Calculated properties

Ho3Hg (space group Pm)
functional: r2SCAN
remark: 4f moments left out
magnetic moment per atom: 0.08 μB/atom

VReBr6 (space group P31m)
functional: r²SCAN+U
magnetic moment per atom: 0.00 μB/atom

Na4CuF5 (space group R-3m, no. 166)
functional: PBEsol
magnetic moment per atom: 0.00 μB/atom

CsAg2F7 (space group C2/c, no. 15)
functional: r2SCAN
magnetic moment per atom: 0.00 μB/atom

ScMoF6 (space group P4/mmm, no. 123)
functional: PBE
magnetic moment per atom: 0.00 μB/atom

BiCrF8 (space group C2/c, no. 15)
functional: r²SCAN+U
remark: the magnetic order is undecided
magnetic moment per atom: 0.30 μB/atom

Fr2PdBr2Cl2 (space group Cmce, no. 64)
functional: r²SCAN+rVV10
magnetic moment per atom: 0.00 μB/atom

Ti3PO2 (space group P-3m1, no. 164)
functional: r2SCAN
magnetic moment per atom: 0.00 μB/atom